Computed values

ordered Mg0.5Cd0.5I2 (P2_1/m); PBE+D3(BJ); CBM effective mass 0.31 mₑ